Simulation summary

r2SCAN+rVV10 gives an F atom (bonded to Zr of the surface; accepting an H bond from O) of reacted HF (split into F (on Zr) and H (on O)) on hydroxylated monoclinic ZrO2(-111), with 4.5 bridging OH per nm² (coverage 0.75 per nm²) (remark: other products may be lower) a r(F_ads–Zr_surf) of 2.03 Å, a H···acceptor distance of the hydrogen bond accepted from O of 1.66 Å and a z coordinate relative to the highest non-hydrogen atom of the slab without adsorbate of 0.4 Å.